Simulation summary

* interstitial O in amorphous In-Ga-Zn oxide (In:Ga:Zn = 10:1:1), charge -1, with O bonded to In at 2.13 Å, In at 2.14 Å, In at 2.18 Å: r²SCAN (remark: a learned potential made the glass) Bader partial charge on that oxygen -1.18 e
* disordered RuO2 layer on Ru(0001), with 3.8 OH per nm² (a model of ruthenium's native oxide), reaction MoOCl4 → MoCl4* + O*, 1.57 nm² cell: r2SCAN+rVV10 (remark: one patch of a glass that a learned potential made; the reference surface relaxed to a lower form; the surface rearranged as it relaxed) Mo–O separation at the saddle point for the bond that breaks 2.92 Å, lower bound on the imaginary frequency of the transition state 22 1/cm
* Ru(0001), with a quarter layer of O in hcp hollows (2×2), reaction aniline → NHPh* + H* (by N-H scission, on the surface's metal atoms), 1.01 nm² cell, gas at 10 Pa: transition-state theory on optB88-vdW//r2SCAN+rVV10 (remark: r2SCAN+rVV10 missed its lab check on sticking probabilities; with estimated vibrations) log k (base 10, k in s⁻¹) for the surface reaction from the adsorbed state at 250 °C -0.3
* GaAs(110), with one OH on each top Ga and one H on each top As, etch step *Ga + *OH + HI(g) → *Ga-I + H2O(g) (HI turning OH into H2O), 1.35 nm² cell: r2SCAN+rVV10 (remark: the surface is metastable, as it has a lower form) zero-point correction to ΔEr, non-interacting reactants to non-interacting products 0.10 eV
* diamond cubic Si [Fd-3m], C on Si's site next to Zn on Si's site, charge -1, spin 1/2, about Cs symmetry, nucleus: Si with 3 Si at 2.34 to 2.36 Å and 1 Zn at 2.42 Å, 3.78 Å from the atom with the most spin: HSE06 (remark: rough, as it's sensitive to the k-mesh; the isotropic part lacks core polarization) Si-29 contact hyperfine constant 10.6 MHz, b(²⁹Si) (A∥ = a + 2b) -0.69 MHz
* Si2CN4 [Aea2, orthorhombic], F_i center, with the pure elements as reservoirs: HSE06 (remark: a lower state may be missing; the guest may have taken a host atom's site; not checked against measurements) E_f(q = 0, EF = E_VBM) -0.66 eV
* amorphous InGaZnO4 of low density (5.53 g/cm³), O atom (bonded to 2 In and 2 Zn; 2.47 Å from the defect) at an O vacancy (charge +2; the missing O was bonded to 1 In and 3 Zn; nearest metals Zn at 2.1 Å, In at 2.2 Å, Zn at 2.7 Å, Zn at 2.8 Å and Ga at 3.3 Å): HSE06 on r2SCAN geometries (remark: such values missed their lab check; a learned potential made the glass) ¹⁷O quadrupolar coupling constant C_Q 3.55 MHz
* GaLa3 [Pm-3m, cubic], r2SCAN structure: PBEsol (remark: the lattice has imaginary phonons at 295 K in one or more functionals) ballistic-limit conductance per cross-sectional area, current crossing the (001) plane 0.650 ×10¹⁵ S/m², ballistic-limit conductance per cross-sectional area, current crossing the (110) plane 0.670 ×10¹⁵ S/m², ballistic-limit conductance per cross-sectional area, current crossing the (111) plane 0.682 ×10¹⁵ S/m²
* transition state for MoCl5 + Si(CH3)(OSiH3)3 → Mo(CH3)Cl4 + SiCl(OSiH3)3 in the gas phase, doublet path; second reactant: a molecular model of a methyl; surface modeled: a low-k organosilicate: ωB97X-D3(BJ) breaking Mo–Cl bond length 2.52 Å, breaking-bond Mo-Cl MBO 0.59, breaking Si–C bond length 2.24 Å, breaking-bond Si-C MBO 0.39, r_Mo–C (forming bond) 2.19 Å, Mayer bond order of the incipient Mo···C bond 0.88
* NiSi2, (553) surface plane, fluorite structure, unreconstructed, terrace ending in a whole Si-Ni-Si layer, vicinal to (111), third lowest-energy edge termination in PBEsol at midway chemical potentials, whose least coordinated atom is Si with 4 neighbours, with 1 more Si atom per period than the crystal and its terraces would have: PBEsol (remark: not checked against measurements) γ_surf (chemical potentials midway between the pure elements' limits) 1.47 J/m^2
* the reaction Ir(C2H4)2(Cp)* → Ir(cyclo[CCHCHCHCH])(C2H4)2* + H* on Ir(111): rev-vdW-DF2 (remark: this method puts whole depositions too far uphill) ΔE_rxn (species adsorbed separately) -2.71 eV
* amorphous In-Ga oxide (In:Ga = 1:2), O atom (bonded to 3 Ga at 1.84 to 1.96 Å) (the lower in coupling of 2 such), defect-free, quenched sample 2: r2SCAN with semicore states (remark: such values missed their lab check; a learned potential made the glass) ¹⁷O quadrupolar coupling constant C_Q 5.22 MHz
* SiO2 on InGaZnO4 (both amorphous, model 2), Si atom (bonded to 3 O at 1.63 to 1.64 Å and 1 N at 1.70 Å; bonded to the added N; 5.7 Å into the amorphous SiO2 from the interface) at an O vacancy with added NH (charge 0; 6.3 Å into the amorphous SiO2 from the interface) in a stack: r2SCAN ΔSCF on HSE06 geometries (remark: atoms' shifts narrowly missed their lab check; one small model of the interface; the frozen core made Si's shifts 12% too large in test molecules) Si 2p XPS peak shift toward higher binding energy from the average position inside the amorphous SiO2 before the defect is introduced -0.15 eV
* SiHCH3* -> SiCH3* + H* on RhSi(011) with the MnP structure, Si-terminated, in the b < a < c setting: rev-vdW-DF2 (remark: this method missed its lab check) barrier height from the adsorbed reactant to the transition state 0.35 eV
* reaction Rh(acac)3(g) + 3/2 BH3(g) → Rh(s) + 3/2 BH2OC(CH3)(CHC(CH3)(O))(g) + 3/2 Hacac(g), Hacac: acetylacetone (enol), acac: acetylacetonate: r2SCAN+rVV10//rev-vdW-DF2 (remark: this method missed its lab check, putting depositions too far uphill) electronic reaction energy ΔEr -3.22 eV, reaction free energy at 200 °C with each gas at 1 bar -3.70 eV, reaction free energy at 300 °C with each gas at 1 bar -3.81 eV, reaction free energy at 400 °C with each gas at 1 bar -3.92 eV
* sinoite (Si2N2O), (V_N–V_Si) defect complex, charge +1, spin 1, about C1 symmetry, nucleus: N with 2 Si at 1.72 Å, with the most spin: HSE06 principal component of A(¹⁴N) with the smallest absolute value -7.06 MHz, principal component of A(¹⁴N) with the second-largest magnitude -7.52 MHz, largest-magnitude principal value of the ¹⁴N hyperfine tensor 51.7 MHz, core polarisation term of the ¹⁴N isotropic HFCC -19.4 MHz
* C-type Sc2O3, In_Sc center, on the 8a site with 6 O neighbours at a mean 2.12 Å: HSE06 (remark: this charge state isn't settled) dNN(In–O) at q = +1 2.14 Å, distance of the In atom from the lattice site, charge +1 0.06 Å, dNN(In–O) at q = 0 2.17 Å, distance of the In atom from the lattice site, charge 0 0.00 Å, dNN(In–O) at q = -2 2.47 Å, distance of the In atom from the lattice site, charge -2 0.51 Å
* wurtzite CdS [P63mc, hexagonal], Ni_i center: DD-RSH-CAM (remark: a lower state may be missing; this method missed its lab check on levels) emission FWHM at room temperature for hole capture in charge state +1 0.51 eV
* Hf(NH)Cl3* → HfCl3* + NH* on Hf/N-terminated HfN(100): optB88-vdW//rev-vdW-DF2 (remark: this method puts whole depositions too far uphill; the program warned about an electronic state) ΔE_rxn (species adsorbed separately) 2.23 eV
* gas-phase reaction Rh(allyl)(CO)2 + H2 → RhH(CO)2 + propene: CCSD(T)//PBE0-D3(BJ) (remark: not checked against measurements) ΔH(298 K) of reaction 112.1 kJ mol⁻¹
* Be-doped tetragonal (P42/nmc) Hf0.5Zr0.5O2 with Be on 3.12% of cation sites and compensating vacancies on 1.56% of O sites, stress-free, one quasi-random Zr16Hf15BeO63 cell: r2SCAN+rVV10 (remark: not checked against measurements; the tetragonal cell is distorted, and is tetragonal only on average; the cell is held, and may deform if free) mean optical dielectric constant 4.84
* GaN (space group P63mc) doped with 2.7×10²¹ cm⁻³ Mg (6.25% of the Ga sublattice), periodic array of neutral dopants, at the undoped r2SCAN lattice, no spin-orbit coupling: TASK on r2SCAN geometries (remark: not checked against measurements) total magnetic moment per dopant 0.48 μ_B, site-projected magnetic moment of Mg 0.01 μ_B, magnetic moment on the neighbours of Mg 0.30 μ_B
* an adlayer of NO on Si-terminated Mo5Si3(110), 1.01 nm² cell: optB88-vdW//rev-vdW-DF2 (remark: not checked against measurements; the surface itself rearranges) mean adsorption energy (per adsorbate, negative for favorable adsorption) at a surface density of 9.9 nm⁻² -2.01 eV, mean adsorption energy (per adsorbate, negative for favorable adsorption) at a surface density of 10.9 nm⁻² -1.95 eV
* NiAs-type NbS [P63/mmc], r2SCAN structure: r2SCAN + SOC + Boltzmann transport with a constant mean free path (remark: the same calculation in r2SCAN missed its lab check; the lattice has imaginary phonons at 295 K in one or more functionals) apparent charge-carrier density from the modulus of the mean Hall constant at 295 K 4.36 ×10²² cm⁻³, μ_Hall/ℓ (T = 295 K, MFP ℓ in nm) 1.79 cm²/(V s)
* amorphous In-Ga-Zn oxide (In:Ga:Zn = 2:1:2), In atom (bonded to 5 O; 3.38 Å from the defect) at interstitial H (charge -1; as H on metal; nearest metals In at 1.8 Å, Zn at 1.8 Å, In at 3.0 Å, Zn at 3.1 Å and Zn at 3.2 Å): HSE06 on r2SCAN geometries (remark: such values missed their lab check, which had only other elements; a learned potential made the glass; usually not the lowest form at this charge) indium-115 quadrupolar coupling C_Q -188 MHz
* [Hf(C2H5O2)(OH)3(H2O)] species in an aqueous medium, octahedral, singlet, ligand bound by 1 alcohol O and 1 alcohol OH, protonated at coordinated alcohol O; ligand, in any protonation state: ethylene glycol: B3LYP-D4/C-PCM with 12 explicit outer waters mean bond length from Hf to the ligand's alcohol O 2.114 Å, mean bond length from Hf to the ligand's alcohol OH 2.282 Å, mean Hf–O(hydroxido) bond length 2.033 Å, average Hf–OH₂ bond length 2.310 Å, number of hydrogen bonds donated to outer-sphere water molecules 6, number of H-bonds accepted from outer-shell waters 6
* hydroxyl-covered monoclinic HfO2(-111) with OH densities of 2.3 nm⁻² (terminal) and 2.3 nm⁻² (bridging), C atom (in C9H17HfN2O3; bonded to H, 2 C and Hf; C-C 1.38 to 1.42 Å, C-Hf 2.52 Å) of the adsorbed product of the step O-Hf(C5H5)(NMe2)2* + O3 → O-Hf(NMe2)2(C5H5O3)* (earlier: HfCp(NMe2)3 binds at O-H and loses NMe2 as HNMe2), coverage 0.76 per nm²: HSE06 ΔSCF on r2SCAN+rVV10 geometries (remark: its lab check passed, but had no case like this; the product may have lower forms) C 1s XPS peak position on a binding-energy scale zeroed at the adsorbate-free surface's vacuum level and calibrated with one measured line 290.29 eV
* one Ni atom on free-standing monolayer 1H-MoTe2 with two Te vacancies, one in each face and as close as they can be, where it lands: r2SCAN+rVV10 electrons lost by Ni according to Bader charge analysis -0.09 e, Hirshfeld moment on Ni 0.00 μ_B, total spin moment M_tot 0 μ_B, shortest nickel–molybdenum distance 2.47 Å
* H_O in a-InZnO (In:Zn = 2:1), charge 0, with H bonded to Zn at 1.66 Å, Zn at 1.91 Å, In at 2.35 Å, and 2.60 Å from the nearest O: r²SCAN (remark: a learned potential made the glass) net charge on H by Bader partitioning -0.46 e
* initially bare diamond(100), with symmetric dimers (2×1), after adsorbing 7.9 H per nm², reaction H(g) → H(surface), 1.01 nm² cell: rev-vdW-DF2//r2SCAN+rVV10 (remark: r2SCAN+rVV10 missed its lab check on metals; r2SCAN+rVV10's magnetism here may be an artefact) mean ΔE_rxn from zero up to this coverage -4.37 eV
* ZrN [Fm-3m]: PBEsol + non-self-consistent spin-orbit coupling on rescaled r2SCAN geometries (remark: not checked against measurements) bulk ballistic G/A along [100] (T = 300 K) 1.05 ×10¹⁵ S/m²
* rutile TiO2 with 2 Ga for Ti and 1 O vacancy in 8 formula units, lowest arrangement found, (101) film clamped to the lattice of MoO2, space group P1, the ideal rutile cell's axes: LDA (remark: the same calculation in r2SCAN+rVV10 missed its lab check; for one orientation of the dopants; r2SCAN+rVV10 missed a lab check of how strain shifts anatase's soft mode; undoped rutile TiO2 comes out much too soft) soft-mode frequency along the a axis 74 1/cm, wavenumber of the soft transverse optical phonon polarised along b 70 1/cm, soft phonon frequency for polarization along c 132 1/cm, soft-mode fraction of the ionic dielectric constant along a 0.30, soft-mode share of the b-axis lattice permittivity 0.31, proportion of the ionic dielectric response along c arising from the soft phonon 0.34